First-principles data

Calculations on orthorhombic Ba-Pd-Ga compound BaPd3Ga2 (space group Imma) (ISPIN = 1) with r2SCAN yield a density of 8.59 g/cm³, a cohesive energy of 4.11 eV/atom and a states at Fermi level of 0.223 per eV per atom. Calculations on triclinic ruthenium phosphide RuP3 (space group P-1) with r2SCAN+rVV10 yield a formation energy of -0.52 eV/atom. Calculations on orthorhombic rhenium tetrachloride (space group P2_12_12) with r2SCAN+rVV10 yield a volume of 22.7 Å³/atom. Calculations on monoclinic thallium lanthanum cobalt oxide TlLaCo2O6 (space group P2_1) with r2SCAN+U yield a largest atomic moment of 2.91 μB, a magnetisation of 0.41 T and a lead of parallel spins over the best other order of 27 meV per magnetic atom. Calculations on hexagonal CaLa4Si3O13 (space group P6_3) with DD-r2SCANH with spin-orbit coupling yield an excess of the least direct gap over the band gap by DD-r2SCANH of 0.00 eV. With r2SCAN, from the elastic constants, we obtain for cubic cesium rubidium protactinium selenide CsRbPa2Se6 (space group Fm-3m) a longitudinal sound speed of a polycrystal of 4.07 km/s, a shear sound speed of a polycrystal of 2.24 km/s and a Debye temperature from the elastic constants of 223 K. With G₀W₀@r2SCAN, we obtain for monoclinic cadmium manganese oxide Cd2Mn3O8 (space group C2/m) a least direct gap within one spin by G0W0 from r2SCAN of 3.02 eV, a splitting of the conduction edge between the spins by G0W0 from r2SCAN of 0.04 eV, a band gap by G0W0 from r2SCAN of 2.85 eV and a splitting of the valence edge between the spins by G0W0 from r2SCAN of 0.63 eV. Calculations on rhombohedral sodium silver bromide NaAgBr2 (space group R-3m) with r2SCAN yield a bulk modulus of 31 GPa. With HSE06, we obtain for trigonal zinc aluminum titanium nitride ZnAl3TiN5 (space group P3m1) a calculated band gap of 2.23 eV. With HSE06 with spin-orbit coupling, we obtain for hexagonal MoTeSe (space group P-6m2) a calculated band gap of 0.60 eV. With r2SCAN+U, we obtain for rhombohedral manganese ruthenium fluoride MnRuF6 (space group R-3) a volume of 13.2 Å³/atom. With HSE06, we obtain for Na2FeSiS4 (space group I-4) a calculated least direct gap of 3.45 eV.